Computed values

Within r²SCAN+rVV10 with HSE06 band edges, the orthorhombic Co2Si(001)/cubic K3OI(100) interface (remark: this method failed a lab check: a barrier's change between two metals on one substrate) is found to have an n-type Schottky barrier of -0.14 eV and a p-type Schottky barrier of 2.50 eV. the hexagonal Hf3Al3C5(0001)/tetragonal MnF2(101) interface was studied in r²SCAN+rVV10 with HSE06 band edges (remark: this method failed a lab check: a barrier's change between two metals on one substrate), where its n-type Schottky barrier equals 1.76 eV and its p-type Schottky barrier equals 3.06 eV. Within r²SCAN with HSE06 band edges, FeAs on AlN(000-1) (remark: this method failed its lab check) is found to have an n-type Schottky barrier of 2.42 eV and a p-type Schottky barrier of 3.19 eV. Within r²SCAN+rVV10 with HSE06 band edges, the trigonal Sc2C(01-11)/trigonal Li2ZrF6(10-10) interface (remark: this method failed a lab check: a barrier's change between two metals on one substrate) is found to have an n-type Schottky barrier of 0.80 eV and a p-type Schottky barrier of 8.19 eV. Within r²SCAN+rVV10 with HSE06 band edges, the cubic TbMg(100)/tetragonal Cu2CdGeTe4(001) interface (remark: this method failed a lab check: a barrier's change between two metals on one substrate; 4f levels left out) is found to have an n-type Schottky barrier of 0.45 eV and a p-type Schottky barrier of 0.07 eV. Within r²SCAN+rVV10 with HSE06 band edges, the cubic ScPt3(110)/cubic AlP(110) interface (remark: this method failed a lab check: a barrier's change between two metals on one substrate) is found to have an n-type Schottky barrier of 0.87 eV and a p-type Schottky barrier of 1.40 eV. a K contact on Si(110) was studied in r²SCAN with HSE06 band edges, where its n-type Schottky barrier equals 0.69 eV and its p-type Schottky barrier equals 0.43 eV. When K on Si is measured, the Schottky barrier for electrons is 0.73 eV ((111) face, 80 K, n-type Si, polycrystalline metal, UHV cleaved, C-V). a Eu contact on ZnTe(001) was studied in r²SCAN with HSE06 band edges (remark: this method failed a lab check: a barrier's change between two contacts on one III–V crystal; this method failed a lab check: a barrier's change between two nitrides or other such compounds on Si or Ge), where its n-type Schottky barrier equals 0.68 eV and its p-type Schottky barrier equals 1.27 eV. Within r²SCAN with HSE06 band edges, a V3B2 contact on BeTe(110) (remark: this method failed its lab check) is found to have an n-type Schottky barrier of 1.24 eV and a p-type Schottky barrier of 1.17 eV. Within r²SCAN+rVV10 with HSE06 band edges, the cubic ScAs(100)/cubic ZnSe(110) interface (remark: this method failed a lab check: a barrier's change between two metals on one substrate) is found to have an n-type Schottky barrier of 1.18 eV and a p-type Schottky barrier of 1.16 eV. a Ni2B contact on 3C-SiC(001) was studied in r²SCAN with HSE06 band edges (remark: this method failed its lab check), where its n-type Schottky barrier equals 0.73 eV and its p-type Schottky barrier equals 1.49 eV. amorphous Ba0.9Ga0.1O1.05 on 4H-SiC was studied in r²SCAN with hybrid band edges (remark: a learned potential made the glass; this method failed a lab check: barrier for electrons), where its conduction band offset ΔE_c (positive if lower in 4H-SiC) equals -0.254 eV. 1L GaS on a TaC(100) electrode was studied in r²SCAN+rVV10 with HSE06 band edges (remark: this method failed a lab check: a barrier's change between two contacts, against spectra), where its n-type Schottky barrier equals 0.314 eV and its p-type Schottky barrier equals 2.96 eV. Within r²SCAN with HSE06 band edges, a Ta3Sn contact on ZnS(110) (remark: this method failed its lab check) is found to have an n-type Schottky barrier of 1.39 eV and a p-type Schottky barrier of 1.97 eV. Within r²SCAN with hybrid band edges, amorphous Tb0.7Ba0.3O0.98N0.25 on 4H-SiC (remark: a learned potential made the glass; this method failed a lab check: barrier for electrons; 4f levels left out) is found to have a conduction band offset ΔE_c (positive if lower in 4H-SiC) of -0.123 eV. Within r²SCAN+rVV10 with HSE06 band edges, In(101) on NaF(001) (rock salt structure) is found to have an n-type Schottky barrier of 3.23 eV. the hexagonal ThNi2(10-11)/orthorhombic AlInN2(010) [wurtzite (10-10)] interface was studied in r²SCAN+rVV10 with HSE06 band edges (remark: this method failed a lab check: a barrier's change between two metals on one substrate), where its n-type Schottky barrier equals 0.46 eV and its p-type Schottky barrier equals 2.06 eV. the hexagonal YCu5(0001)/tetragonal InGaSb2(100) [zincblende (110)] interface was studied in r²SCAN+rVV10 with HSE06 band edges (remark: this method failed a lab check: a barrier's change between two metals on one substrate), where its n-type Schottky barrier equals 0.08 eV and its p-type Schottky barrier equals 0.03 eV. Within r²SCAN with HSE06 band edges, an YC2 contact on SiGe(001) (remark: this method failed its lab check) is found to have an n-type Schottky barrier of 0.24 eV and a p-type Schottky barrier of 0.80 eV. Within r²SCAN+rVV10 with HSE06 band edges, Pt(001) in contact with Nb2O5(110) (B-type pentoxide structure) is found to have an n-type Schottky barrier of 1.59 eV. amorphous Si0.8Ti0.2O2 on GaN was studied in r²SCAN with hybrid band edges (remark: a learned potential made the glass; this method failed a lab check: barrier for electrons), where its conduction band offset ΔE_c (positive if lower in GaN) equals 2.216 eV. Within r²SCAN with HSE06 band edges, an Al contact on GaN(000-1) (remark: this method failed its lab check) is found to have an n-type Schottky barrier of 0.52 eV and a p-type Schottky barrier of 2.63 eV. As measured, Al on GaN has a Schottky barrier for electrons of 0.8 eV (n-type, chemically cleaned, air-exposed, SXPS) and a Schottky barrier for holes of 2.5 eV (p-type, chemically cleaned, air-exposed, SXPS). the hexagonal Ti(10-10)/rhombohedral Ba3W2O9(11-20) interface was studied in r²SCAN+rVV10 with HSE06 band edges (remark: this method failed a lab check: a barrier's change between two metals on one substrate), where its n-type Schottky barrier equals 0.74 eV and its p-type Schottky barrier equals 4.18 eV. Within r²SCAN with HSE06 band edges, LaSn3 on ZnO(10-10) (remark: this method failed its lab check) is found to have an n-type Schottky barrier of -0.21 eV and a p-type Schottky barrier of 2.71 eV. the cubic TmIn3(111)/rhombohedral MoS2(0001) interface was studied in r²SCAN+rVV10 with HSE06 band edges (remark: this method failed a lab check: a barrier's change between two metals on one substrate; 4f levels left out), where its n-type Schottky barrier equals 0.37 eV and its p-type Schottky barrier equals 1.04 eV. Within r²SCAN with HSE06 band edges, a Mg2Y contact on GaN(0001) (remark: this method failed its lab check) is found to have an n-type Schottky barrier of -0.52 eV and a p-type Schottky barrier of 3.67 eV. CuPd(110) on BeAl2O4(101) (olivine structure) was studied in r²SCAN+rVV10 with HSE06 band edges, where its n-type Schottky barrier equals 4.92 eV. Pt(111) in contact with Si3N4(10−10) (β-silicon nitride structure) was studied in r²SCAN+rVV10 with HSE06 band edges, where its n-type Schottky barrier equals 4.00 eV. Within r²SCAN+rVV10 with HSE06 band edges, the tetragonal Fe2B(001)/monoclinic La2SiO5(100) interface (remark: this method failed a lab check: a barrier's change between two metals on one substrate) is found to have an n-type Schottky barrier of 2.20 eV and a p-type Schottky barrier of 4.05 eV. Dy on AlGaAs2(110) was studied in r²SCAN with HSE06 band edges (remark: this method failed a lab check: a barrier's change between two contacts on one III–V crystal; this method failed a lab check: a barrier's change between two nitrides or other such compounds on Si or Ge; 4f levels left out), where its n-type Schottky barrier equals 0.64 eV and its p-type Schottky barrier equals 1.10 eV. a NiBi2 contact on In2AsP(001) was studied in r²SCAN with HSE06 band edges (remark: this method failed its lab check), where its n-type Schottky barrier equals 0.05 eV and its p-type Schottky barrier equals 0.71 eV. the tetragonal Ta2Se(001)/orthorhombic BaGeO3(001) interface was studied in r²SCAN+rVV10 with HSE06 band edges (remark: this method failed a lab check: a barrier's change between two metals on one substrate), where its n-type Schottky barrier equals 2.34 eV and its p-type Schottky barrier equals 3.16 eV.